Task: estimate the r2SCAN result for WGa9 in Cmme.
Answer: formation enthalpy 0.0 eV atom⁻¹

Task: estimate the r2SCAN result for Sr3CoNbN4 (strontium cobalt niobium nitride) in P-1.
Answer: formation enthalpy -1.0 eV atom⁻¹

Q: What does r²SCAN+rVV10 give for Ta3Bi5 in P4/mmm?
A: The formation enthalpy is 0.0 eV atom⁻¹.

Task: estimate the HSE06 result for Fe2O3 (iron oxide) in Imma.
Answer: formation enthalpy -1.7 eV atom⁻¹
Experiment gives Fe2O3 (hematite, R-3c) a formation enthalpy of -822.54 kJ/mol (298 K).

Task: estimate the r²SCAN+U result for RhMo3O12 (rhodium molybdenum oxide) in P1.
Answer: formation enthalpy -1.5 eV atom⁻¹

Task: estimate the r2SCAN result for GaTa3N6 (gallium tantalum nitride) in R-3.
Answer: formation enthalpy -1.0 eV atom⁻¹

Q: What does r²SCAN+rVV10 give for MgZrTe3 (magnesium zirconium telluride) in P21/m?
A: The formation enthalpy is -1.0 eV atom⁻¹.

Task: estimate the r2SCAN result for Zr2Re3Zn intermetallic in P63/mmc.
Answer: formation enthalpy -0.4 eV atom⁻¹

Task: estimate the r²SCAN+U result for Li2V2P6O18·14H2O in P1.
Answer: formation enthalpy -1.6 eV atom⁻¹

Q: What does HSE06 give for WMoO6 in P212121?
A: The formation enthalpy is -2.0 eV atom⁻¹.

Task: estimate the r2SCAN result for BaFeSn intermetallic in P63/mmc.
Answer: formation enthalpy -0.2 eV atom⁻¹

Task: estimate the r2SCAN result for BaTiP2 (barium titanium phosphide) in C2/m.
Answer: formation enthalpy -1.0 eV atom⁻¹

Q: What does r2SCAN give for RbNaCoMnSe3 in C2/m?
A: The formation enthalpy is -1.0 eV atom⁻¹.

Task: estimate the r²SCAN+U result for Ti2WO6 (titanium tungsten oxide) in P21/m.
Answer: formation enthalpy -2.7 eV atom⁻¹

Q: What does r2SCAN give for ScGaO2 (scandium gallium oxide) in P21/c?
A: The formation enthalpy is -2.8 eV atom⁻¹.

Task: estimate the r²SCAN+rVV10 result for LaCBr in C2/m.
Answer: formation enthalpy -1.3 eV atom⁻¹

Task: estimate the r2SCAN result for Mn2Al9 intermetallic in P21/c.
Answer: formation enthalpy -0.1 eV atom⁻¹

Q: What does r2SCAN give for FePdAs (iron palladium arsenide) in Pm?
A: The formation enthalpy is -0.1 eV atom⁻¹.

Task: estimate the r2SCAN result for SrNb2S6 (strontium niobium sulfide) in P-31m (spin-paired calculation).
Answer: formation enthalpy -1.3 eV atom⁻¹

Q: What does r2SCAN give for WC-type VN?
A: The formation enthalpy is -1.4 eV atom⁻¹.
When VN (Fm-3m) is measured, the formation enthalpy is -217.2 kJ/mol (298 K).

Task: estimate the r2SCAN result for Ba2Sr2Ca(BO3)3Cl in C2221.
Answer: formation enthalpy -3.1 eV atom⁻¹

Task: estimate the r2SCAN result for TiWN3 in Cmcm.
Answer: formation enthalpy -0.9 eV atom⁻¹

Task: estimate the r2SCAN result for SrInRuO5 in C2/m.
Answer: formation enthalpy -1.9 eV atom⁻¹

Task: estimate the r²SCAN+rVV10 result for Mg3TiSe5 in P2/c.
Answer: formation enthalpy -1.4 eV atom⁻¹

Q: What does r²SCAN+rVV10 give for BiCu2InTe4 (bismuth copper indium telluride) in Pnma?
A: The formation enthalpy is -0.2 eV atom⁻¹.

Q: What does r2SCAN give for V6IrSi in Pm-3?
A: The formation enthalpy is -0.5 eV atom⁻¹.

Q: What does r2SCAN give for AlBO3 in C2/c?
A: The formation enthalpy is -2.9 eV atom⁻¹.

Task: estimate the r²SCAN+rVV10 result for Mg2VSe4F in P21.
Answer: formation enthalpy -1.5 eV atom⁻¹

Task: estimate the r2SCAN result for Ti3B (titanium boride) in Pmn21.
Answer: formation enthalpy -0.4 eV atom⁻¹

Task: estimate the r2SCAN result for HfCrSn2 in Immm.
Answer: formation enthalpy -0.1 eV atom⁻¹

Task: estimate the r²SCAN+rVV10 result for Co2NiCu3As3 in P21/m.
Answer: formation enthalpy -0.1 eV atom⁻¹

Task: estimate the r²SCAN+U result for Fe21Ga7O40 in P1.
Answer: formation enthalpy -1.8 eV atom⁻¹